Task: estimate the DFT-r2SCAN result for kappa-Hf9W4B.
Answer: bulk modulus B_0 160 GPa

Task: estimate the DFT-r2SCAN result for VRh2 (space group Cmcm).
Answer: bulk modulus B_0 242 GPa

Q: What does DFT-r2SCAN give for Ca5As4P4 (space group C2/m)?
A: The bulk modulus B_0 is 51 GPa.

Task: estimate the DFT-r2SCAN result for Er2CuAl3 (space group R-3m).
Answer: bulk modulus B_0 91 GPa

Task: estimate the DFT-r2SCAN result for tetragonal LaGa2Al2 (space group I4/mmm, tetragonal).
Answer: bulk modulus B_0 78 GPa

Task: estimate the DFT-r2SCAN result for hexagonal Ti6AlGe (space group P-6m2, hexagonal).
Answer: bulk modulus B_0 128 GPa

Task: estimate the DFT-r2SCAN result for orthorhombic CdSc2O4 (space group Pnma, orthorhombic).
Answer: bulk modulus B_0 154 GPa

Q: What does DFT-r2SCAN give for tetragonal ZnCN2 (zinc carbodiimide) (space group I-42d, tetragonal)?
A: The bulk modulus B_0 is 79 GPa.